Calculated properties

At the GFN1-xTB (tight binding) level, tantalum substituting for titanium (TaTi) in NiAs-type titanium monosulfide (sublattice concentration 1/18) shows an electronic density of states near the Fermi level (within about 0.4 eV) of 3.036 states/eV per atom.
According to HSE06, a neutral tin vacancy (VSn) (site 3 of 4) in orthorhombic CdSn₇O₈ in #25 (32 atoms/cell) has an electronic density of states near the Fermi level (within about 0.4 eV) of 0.103 states/eV per atom.
At the HSE06 level, cadmium substituting for aluminum (CdAl) (12-fold site) in tetragonal CoAg₂Al₂ in #107 (sublattice concentration 1/10) shows an electronic density of states near the Fermi level (within about 0.4 eV) of 0.241 states/eV per atom, a spin polarisation near the Fermi level of -18.27 % and a largest local magnetic moment (spin contribution) of 1.740 μ_B.
At the HSE06 level, a neutral silicon vacancy (VSi) (next to 2 Co, 4 Ni and 3 Pt) in monoclinic CoPt₄Ni₃Si₄ in #6 (24 atoms/cell) shows an electronic density of states near the Fermi level (within about 0.4 eV) of 0.358 states/eV per atom.
According to WC, zinc substituting for iron (ZnFe) (next to 6 Al and 2 Ga) in orthorhombic ordered FeGa₀.₂₅Al₀.₇₅ in #47 (dopant: Zn, 25%) has an electronic density of states near the Fermi level (within about 0.4 eV) of 0.893 states/eV per atom, a spin polarisation near the Fermi level of -9.43 %, a cell spin magnetic moment of 0.398 μ_B and a largest local magnetic moment (spin contribution) of 0.338 μ_B.
According to r2SCAN+rVV10, 2Ha-tantalum diselenide has an electronic density of states near the Fermi level (within about 0.4 eV) of 0.628 states/eV per atom.
At the HSE06 level, hexagonal CeNiGa in #189 shows an electronic density of states near the Fermi level (within about 0.4 eV) of 0.530 states/eV per atom.
At the PBEsol level, rhombohedral Nb₃Mo₃CoAl in #146 shows an electronic density of states near the Fermi level (within about 0.4 eV) of 1.048 states/eV per atom, a spin polarisation near the Fermi level of 0.92 % and a largest local magnetic moment (spin contribution) of 1.010 μ_B.
According to HSE06, molybdenum substituting for niobium (MoNb) in eta-Nb₃Cr₃C (sublattice concentration 1/12) has an electronic density of states near the Fermi level (within about 0.4 eV) of 0.480 states/eV per atom.
At the LAK level, MgLa4Co in F-43m shows an electronic density of states near the Fermi level (within about 0.4 eV) of 0.967 states/eV per atom.
According to r²SCAN, oxygen substituting for carbon (OC) (site 2 of 8) in rhombohedral ordered Ta₀.₅Nb₀.₅C in #160 (dopant: O, 12.5%) has an electronic density of states near the Fermi level (within about 0.4 eV) of 0.346 states/eV per atom.
At the r2SCAN+SOC level, Ga substituting for Ge in ZrCuGe in I4/mmm (25% Ga) shows an electronic density of states near the Fermi level (within about 0.4 eV) of 0.421 states/eV per atom.
According to r²SCAN, Mo substituting for Ta (site 3 of 3) in VTa3NbC5 in R3m (16.7% Mo) has an electronic density of states near the Fermi level (within about 0.4 eV) of 0.396 states/eV per atom.
According to HSE06, a neutral niobium-on-tungsten antisite (NbW) in orthorhombic ordered Ta₁.₅Nb₀.₅WRu in #25 (32 atoms/cell) has an electronic density of states near the Fermi level (within about 0.4 eV) of 0.342 states/eV per atom.
According to r²SCAN, iron substituting for vanadium (Fe_V) in orthorhombic TiV₂Si₆ in #21 (sublattice concentration 1/8) has an electronic density of states near the Fermi level (within about 0.4 eV) of 0.376 states/eV per atom.
At the HSEsol level, chromium substituting for manganese (CrMn) in cubic WMn₂ in #227 (sublattice concentration 1/16) shows an electronic density of states near the Fermi level (within about 0.4 eV) of 0.798 states/eV per atom.
At the r²SCAN level, orthorhombic AgPt₃AlGa in #26 shows an electronic density of states near the Fermi level (within about 0.4 eV) of 0.301 states/eV per atom and an E_mix (ref. Ag₄AlGa and Pt₄AlGa, both Pmc21) of -61.57 meV atom⁻¹.
According to HSE06, hafnium substituting for lithium (HfLi) in tetragonal LiZr₃ in #139 (sublattice concentration 1/8) has an electronic density of states near the Fermi level (within about 0.4 eV) of 0.883 states/eV per atom.
At the r²SCAN level, silicon substituting for aluminum (Si_Al) in cubic V₆AlSn in #200 (sublattice concentration 1/4) shows an electronic density of states near the Fermi level (within about 0.4 eV) of 1.281 states/eV per atom.
At the BEEF-vdW level, platinum substituting for cobalt (PtCo) (site 3 of 5) in trigonal Co₅Pd₄Ni in #156 (dopant: Pt, 5%) shows an electronic density of states near the Fermi level (within about 0.4 eV) of 1.101 states/eV per atom, a spin polarisation near the Fermi level of -69.99 %, a cell spin magnetic moment of 42.6 μ_B and a largest local magnetic moment (spin contribution) of 1.951 μ_B.
At the OFR2 level, Ge substituting for Si (next to 1 Si, 5 Ti and 3 Zr) in Zr2Ti3Si4 in P21/c (1 in 16) shows an electronic density of states near the Fermi level (within about 0.4 eV) of 0.619 states/eV per atom.
At the HSE06 level, a neutral palladium vacancy (VPd) (10-fold site) in trigonal Pd₆Sn₂P in #157 (27 atoms/cell) shows an electronic density of states near the Fermi level (within about 0.4 eV) of 0.229 states/eV per atom.
According to r2SCAN+rVV10, monoclinic Sr₂Ru₃O₈ in #12 has an electronic density of states near the Fermi level (within about 0.4 eV) of 0.281 states/eV per atom, a spin polarisation near the Fermi level of -89.40 % and a largest local magnetic moment (spin contribution) of 1.307 μ_B.
At the MS-PBEl level, orthorhombic ordered ScSe₀.₈S₀.₂ in #71 shows an electronic density of states near the Fermi level (within about 0.4 eV) of 0.588 states/eV per atom.
At the rSCAN level, Ga2Sn2Bi in I4/mmm shows an electronic density of states near the Fermi level (within about 0.4 eV) of 0.520 states/eV per atom.
At the r2SCAN+SOC level, hafnium substituting for lanthanum (HfLa) in tetragonal SrLaRu₂Ge₂ in #99 (sublattice concentration 1/4) shows an electronic density of states near the Fermi level (within about 0.4 eV) of 0.603 states/eV per atom.
According to r²SCAN, tetragonal WPt₃Cu₂ in #123 has an electronic density of states near the Fermi level (within about 0.4 eV) of 0.576 states/eV per atom.
At the LDA level, monoclinic V₄AgAuS₈ in #8 shows an electronic density of states near the Fermi level (within about 0.4 eV) of 0.593 states/eV per atom.
According to r²SCAN, a neutral hafnium vacancy (VHf) in monoclinic HfPt₂NiSi₄ in #6 (32 atoms/cell) has an electronic density of states near the Fermi level (within about 0.4 eV) of 0.308 states/eV per atom.
At the HISS level, Fe substituting for Mo in V3W3Mo in P-1 (1 in 4) shows an electronic density of states near the Fermi level (within about 0.4 eV) of 0.519 states/eV per atom.
According to PBEsol, monoclinic NbSnPb in #9 has an electronic density of states near the Fermi level (within about 0.4 eV) of 0.546 states/eV per atom, a Hill shear modulus of 48.27 GPa, a VRH-averaged elastic modulus E of 124.9 GPa, a highest phonon frequency at q = 0 for the cell used in the calculation of 223.2 1/cm, an E_mix (ref. NbSn₂ and NbPb₂, both Fddd) of 7.994 meV atom⁻¹ and a Poisson's ratio (Hill) of 0.293.
According to HSE12s, Li substituting for Ni in CuAl2-type Ta2Ni in I4/mcm (12.5% Li) has an electronic density of states near the Fermi level (within about 0.4 eV) of 0.745 states/eV per atom.